DFT results

Cu(hfac)(vtms) adsorbed on Al-terminated θ-CuAl2(001) precovered with 1.6 hfac per nm², 1.83 nm² cell, hfac: hexafluoroacetylacetonate, vtms: vinyltrimethylsilane, SiC5H12
functional: RPBE//rev-vdW-DF2
remark: the same calculation in rev-vdW-DF2 missed its lab check on clean surfaces; the surface itself rearranges; the layer rearranges into a higher form than its reference, and a lower one may exist
E_ads (negative if bound): 0.38 eV

ZnEt2 adsorbed on GaN(10-10), with one OH on each top Ga and one H on each top N, coverage 1.01 per nm², intact
functional: HSE06-D3//r2SCAN+rVV10
remark: not checked against measurements
adsorption energy E_ads (negative = exothermic): -0.99 eV

AlH3(N(CH3)3) adsorbate on the Al-terminated (10-11) surface of Ni2Al3
functional: RPBE//rev-vdW-DF2
remark: the same calculation in rev-vdW-DF2 missed its lab check
E_ads (negative if bound): -1.30 eV
ΔE_f [Al(s), CH4(g), NH3(g), H2(g) reference]: 2.07 eV

Rh(Me-amd)(CO)2 adsorbed on Rh(111) precovered with 1.9 Me-amd per nm², 1.57 nm² cell, Me-amd: N,N'-dimethylacetamidinate
functional: optB88-vdW//rev-vdW-DF2
remark: the same calculation in rev-vdW-DF2 missed its lab check on clean surfaces
E_ads (negative if bound): -3.43 eV

MoO2Cl2 adsorbed on Ge(111), with one Cl on each top Ge atom, coverage 0.80 per nm², intact
functional: HSE06-D3//r2SCAN+rVV10
remark: not checked against measurements
adsorption energy E_ads (negative = exothermic): -0.40 eV

Hf(NMe2)4 adsorbed on bare Nb(110), coverage 0.81 per nm², intact
functional: rev-vdW-DF2
remark: the same calculation in r2SCAN+rVV10 missed its lab check
adsorption energy E_ads (negative = exothermic): -2.71 eV

H2O on Mo(321) at an initial Cp coverage of 2.4 nm⁻², 1.67 nm² cell
functional: optB88-vdW//rev-vdW-DF2
remark: the same calculation in rev-vdW-DF2 missed its lab check on clean surfaces; the layer has a lower arrangement that the search missed
E_ads (negative if bound): -0.61 eV

Co(iPr-amd)2 adsorbed on Si-terminated CoSi2(111) precovered with 4.0 I per nm², 1.49 nm² cell, iPr-amd: N,N'-diisopropylacetamidinate
functional: RPBE//rev-vdW-DF2
remark: the same calculation in rev-vdW-DF2 missed its lab check on clean surfaces; may be bound too weakly, as this method favours another spin
E_ads (negative if bound): 0.89 eV

acetic acid adsorbed on hydroxylated α-Al2O3(1-102), with 4.1 terminal OH and 4.1 bridging OH per nm², coverage 0.82 per nm², intact
functional: r2SCAN+rVV10
remark: not checked against measurements; a bond of the surface opens
adsorption energy E_ads (negative = exothermic): -2.07 eV

aniline adsorbed on α-cristobalite SiO2(101) with 4.9 OCH3 per nm², coverage 0.61 per nm², intact
functional: r2SCAN+rVV10
remark: not checked against measurements; at best metastable, as a reacted form is lower in r2SCAN+rVV10
adsorption energy E_ads (negative = exothermic): -0.64 eV

In(acac)3 adsorbed on hydroxylated bixbyite In2O3(111), with 3.4 bridging OH per nm², coverage 0.56 per nm², intact
functional: RPBE-D3//r2SCAN+rVV10
remark: not checked against measurements; partly dissociated, with a bond stretched by over 18%; a bond of the surface opens
adsorption energy E_ads (negative = exothermic): -1.30 eV

WBr5 on CH3-precovered (4.8 nm⁻²) Si-terminated tetragonal WSi2(112), 1.24 nm² cell
functional: optB88-vdW//rev-vdW-DF2
remark: the same calculation in rev-vdW-DF2 missed its lab check on clean surfaces; the surface itself rearranges; the layer rearranges into a higher form than its reference, and a lower one may exist
E_ads (negative if bound): -0.77 eV
E_ads − E_ads(clean surface), positive if weaker: 2.62 eV

chd adsorbed on Ir(111) precovered with 1.9 hfac per nm², 1.61 nm² cell, chd: 1,3-cyclohexadiene, hfac: hexafluoroacetylacetonate
functional: r2SCAN+rVV10//rev-vdW-DF2
remark: the same calculation in rev-vdW-DF2 missed its lab check on clean surfaces
E_ads (negative if bound): -2.99 eV

CpH adsorbed on Al-terminated D023-ZrAl3(110)
functional: r2SCAN+rVV10//rev-vdW-DF2
remark: the same calculation in rev-vdW-DF2 missed its lab check
E_ads (negative if bound): -1.22 eV
energy of formation from CH4(g) and H2(g): 5.54 eV

Ru(acac)2(CO)2 adsorbed on Ru(10-15) precovered with 8.9 H per nm², 1.69 nm² cell, acac: acetylacetonate
functional: rev-vdW-DF2
remark: this method missed its lab check on clean surfaces
E_ads (negative if bound): -2.57 eV

Al(CH3)2Cl adsorbed on (111)-oriented, Al/Sc-terminated Al3Sc after prior adsorption of 8.6 Cl atoms per nm², 1.16 nm² cell
functional: rev-vdW-DF2
remark: this method missed its lab check on clean surfaces; an adsorbed state may be short-lived
E_ads (negative if bound): -0.38 eV

adsorbed F2 on rutile SnO2(110) after fluorination to 4.7 terminal plus 4.7 bridging F per nm², coverage 0.78 per nm², intact
functional: rev-vdW-DF2//r2SCAN+rVV10
remark: not checked against measurements; depends on the slab's thickness
adsorption energy E_ads (negative = exothermic): -0.11 eV

BCl3 adsorbed on fluorinated monoclinic ZrO2(001) with 7.5 bridging F per nm², coverage 0.93 per nm², intact
functional: r2SCAN+rVV10
remark: not checked against measurements; partly dissociated, with a bond stretched by over 18%
adsorption energy E_ads (negative = exothermic): -1.36 eV

atomic I adsorbed on Ni/Si-terminated NiSi(111) precovered with 2.6 PF3 per nm², 1.16 nm² cell
functional: RPBE//rev-vdW-DF2
remark: the same calculation in rev-vdW-DF2 missed its lab check on clean surfaces
E_ads (negative if bound): -2.09 eV
E_ads − E_ads(clean surface), positive if weaker: 0.24 eV

Mo(CO)6 adsorbed on the clean m-HfO2(001) surface, coverage 0.95 per nm², intact
functional: RPA+rSE@PBEsol//r2SCAN+rVV10
remark: not checked against measurements; the surface is metastable, as it has a lower form; a bond of the surface opens
adsorption energy E_ads (negative = exothermic): -2.09 eV

BCl3 adsorbed on hydroxylated MgO(111), with 13.1 bridging OH per nm², coverage 1.09 per nm², intact
functional: r2SCAN+rVV10
remark: not checked against measurements; a bond of the surface opens
adsorption energy E_ads (negative = exothermic): -1.91 eV

Si2Cl6 adsorbed on Ni-terminated δ-Ni2Si(100) (axes b < a < c) precovered with 1.9 PF3 per nm², 1.05 nm² cell
functional: RPBE//rev-vdW-DF2
remark: the same calculation in rev-vdW-DF2 missed its lab check on clean surfaces
E_ads (negative if bound): 0.84 eV
E_ads − E_ads(clean surface), positive if weaker: 0.57 eV

WF6 adsorbed on AlN(10-10) whose surface Al and N atoms each bind a single F and a single H, respectively, coverage 1.08 per nm², intact
functional: rev-vdW-DF2//r2SCAN+rVV10
remark: not checked against measurements
adsorption energy E_ads (negative = exothermic): -0.34 eV

O3 adsorbed on TiN(111) terminated by a complete F layer on the sites of the next N layer, coverage 1.08 per nm², intact
functional: r2SCAN+rVV10
remark: not checked against measurements; an idealized termination; at best metastable, as a reacted form is lower in r2SCAN+rVV10; a bond of the surface opens
adsorption energy E_ads (negative = exothermic): -3.06 eV

Ni(CO)4 adsorbed on Al/Ni-terminated NiAl(110) precovered with 2.1 CH3CH(CH2)CH3 per nm², 0.94 nm² cell
functional: r2SCAN+rVV10//rev-vdW-DF2
remark: the same calculation in rev-vdW-DF2 missed its lab check on clean surfaces; an adsorbed state may be short-lived
E_ads (negative if bound): -2.11 eV
E_ads − E_ads(clean surface), positive if weaker: 0.01 eV

SiH4 adsorbed on Si-terminated IrSi(011) (axes b < a < c) precovered with 2.5 CH2CHCH2 per nm², 1.57 nm² cell
functional: r2SCAN+rVV10//rev-vdW-DF2
remark: the same calculation in rev-vdW-DF2 missed its lab check on clean surfaces
E_ads (negative if bound): -0.24 eV

pyridine adsorbed on GaAs(100)-(2×2), ending in As dimers with one H each, coverage 0.78 per nm², intact
functional: r2SCAN+rVV10
remark: not checked against measurements
adsorption energy E_ads (negative = exothermic): -0.49 eV

Al(CH3CH(CH2)CH3)3 adsorbed on Al-terminated RuAl(100) precovered with 1.9 acac per nm², 1.61 nm² cell, acac: acetylacetonate
functional: optB88-vdW//rev-vdW-DF2
remark: the same calculation in rev-vdW-DF2 missed its lab check on clean surfaces
E_ads (negative if bound): -2.23 eV

SiH(NMe2)3 adsorbed on bare InP(110), coverage 0.68 per nm², intact
functional: rev-vdW-DF2//r2SCAN+rVV10
remark: the same calculation in r2SCAN+rVV10 missed its lab check
adsorption energy E_ads (negative = exothermic): -0.89 eV

HCOOH over fluorinated c-Y2O3(111) (bixbyite, 3.1 F_br per nm²), coverage 0.52 per nm², intact
functional: rev-vdW-DF2//r2SCAN+rVV10
remark: not checked against measurements; at best metastable, as a reacted form is lower in r2SCAN+rVV10
adsorption energy E_ads (negative = exothermic): -1.12 eV

TaI5 on Al-precovered (17.2 nm⁻²), Al-terminated Al3Ta(110), 1.4 nm² cell
functional: rev-vdW-DF2
remark: this method missed its lab check on clean surfaces; the surface itself rearranges
E_ads (negative if bound): -2.18 eV

SiBr2 adsorbed on the (010) surface of ScSi with mixed Sc/Si termination (lattice parameters c < a < b)
functional: r2SCAN+rVV10//rev-vdW-DF2
remark: the same calculation in rev-vdW-DF2 missed its lab check
E_ads (negative if bound): -3.65 eV
energy of formation from HBr(g), SiH4(g) and H2(g): -3.59 eV